## ZrMnO₄ in P2/c
r²SCAN+U shifted to the HSE06 gap results
refractive index at 589 nm (along b): 2.45
refractive index at 589 nm (at 39° from c): 2.47
refractive index at 589 nm (at 48° from a): 2.62

## VSn₂TlCl₈ in P1̄
r²SCAN+U+rVV10 shifted to the HSE06 gap results
refractive index at 589 nm (at 40° from a): 2.04
refractive index at 589 nm (at 34° from c): 2.12
refractive index at 589 nm (at 42° from b): 2.17

## PaK₂Te₃ in C2/m
r²SCAN+rVV10 shifted to the HSE06 gap results
refractive index at 589 nm (perpendicular to the ab plane): 2.26
refractive index at 589 nm (along b): 2.39
refractive index at 589 nm (along a): 2.39

## SnScCuTe₂Se in Cmcm
r²SCAN shifted to the HSE06 gap results
refractive index at 589 nm (along a): 5.68
refractive index at 589 nm (along b): 5.51
refractive index at 589 nm (along c): 6.13